## Cu<sub>2</sub>InGaO<sub>4</sub> in C2/m, at 5 GPa
DFT (PBEsol) results
electron effective mass: 0.47 m_e

## Li<sub>2</sub>TaSbO<sub>6</sub> in R-3
r2SCAN meta-GGA results
electron effective mass: 0.65 m_e

## In<sub>3</sub>Ga<sub>2</sub>P<sub>4</sub>As in R3m
DFT (PBEsol) results
electron effective mass: 0.05 m_e

## KLiNb<sub>2</sub>O<sub>6</sub> in R32, at 4 GPa
DFT (PBEsol) results
electron effective mass: 0.49 m_e